Simulation summary

According to DFT-LDA, Au4AgIn [C2/m] (+1.6% axial strain in the [001] direction) has a volume of 17.2 Å^3/atom.
At the PBEsol+D4 level, Cs3SeO4F [P-43m] (remark: doubtful) shows a hole effective mass (harmonic mean over directions) of 2.330 m_0.